We ran DFT-r2SCAN on tetragonal Rh6MnW in No. 123 and found that its volume is 13.9 Å³/atom. We ran DFT-r2SCAN on Sr2Ni3RhSn4 in P-4m2 and found that its interband ε2 (3 eV) is 7.2 and its interband ε2 (5 eV) is 5.9. When monoclinic BaFrPSe4 in No. 11 is calculated with r²SCAN+rVV10, the energy above hull is 0.0 meV/atom, the density is 5.05 g/cm³ and the formation energy with spin-orbit coupling is -1.245 eV/atom. When cubic Pt4NdGe12 in No. 204 is calculated with DFT-r2SCAN, the unscreened plasma energy of free electrons is 3.66 eV, the lowest plasmon is 17.26 eV, the sunlight absorbed by an opaque piece is 39 %, the daylight through a 10 nm film is 26 % and the mean interband ε2 from 800 to 2500 nm is 50.